Calculated properties

r²SCAN + defect scattering theory gives interstitial N next to a vacancy of W in Al5W [P6322] (remark: not checked against measurements; only the initial slope, as a whole at.% may add far less) a direction-averaged residual resistivity per atomic percent in the dilute limit of 109 μΩ cm per at.%, a dρ_0,a/dc (c → 0) of 93.6 μΩ cm per at.% and a residual resistivity increase per at.% of defects along [001], dilute limit of 140 μΩ cm per at.%.
RPBE + defect scattering theory gives the F interstitial next to a vacant Cu site in CuAl [C2/m, monoclinic] (Cu(2a) vacancy, monoclinic angle β = 125°) (remark: not checked against measurements) a direction-averaged residual resistivity per atomic percent in the dilute limit of 9.04 μΩ cm per at.%.
RPBE + defect scattering theory gives the Ti interstitial next to a vacant Co site in CoSi<sub>2</sub> [Fm-3m, cubic] (in a hole beside the vacant site) (remark: not checked against measurements; probably only metastable against splitting into two defects) a dρ_0/dc (c → 0) of 16.3 μΩ cm per at.%.